Simulation summary

According to r²SCAN + Boltzmann transport with electron-phonon scattering, Na$_{2}$CdPb (space group F$\bar{4}$3m) (remark: this method missed its lab check on Hall coefficients for a constant mean free path) has an ordinary low-field Hall coefficient R$_{H}$ at 295 K (negative for electrons) of -50.4 ×10⁻¹⁰ m³/C and a 295 K carrier Hall mobility (phonon scattering only) of 230 cm² V⁻¹ s⁻¹.

At the PBEsol + Boltzmann transport with a constant relaxation time level, CaRh$_{2}$P$_{2}$ (space group I4/mmm) (r2SCAN structure) (remark: the same calculation in r2SCAN missed its lab check on Hall coefficients for a constant mean free path; so anisotropic that a polycrystal's value can lie far from the mean) shows a normal Hall coefficient at 295 K (low field along a, negative for n-type conduction) of 0.605 ×10⁻¹⁰ m³/C, an ordinary Hall coefficient R$_{0}$ in the low-field limit (T = 295 K, H ∥ c, negative for electrons) of 4.27 ×10⁻¹⁰ m³/C and a 295 K ordinary Hall coeff. (low field, avg. over directions, − for electrons, + for holes) of 1.83 ×10⁻¹⁰ m³/C.